DFT results

LAK on r2SCAN geometries gives Zn2SnO4 (P4122):Ge_Zn 6.25%, 1.5×10²¹ cm⁻³ (periodic array of neutral dopants, site beside 4 O, at the undoped r2SCAN lattice, site symmetry 2, no spin-orbit coupling) (remark: not checked against measurements; another form is close in energy, and other methods may prefer it) a calculated mean energy of the Ge s in-gap level relative to the valence band maximum of 1.89 eV, a calculated lower bound of the Ge s defect band in the gap, referenced to the VB edge of 1.78 eV, a calculated top of the germanium s level in the band gap relative to the valence band maximum of 1.94 eV, a filling of the Ge s level in the gap of 100 % and a percentage of the Ge s defect level within the gap projected onto Ge of 29 %.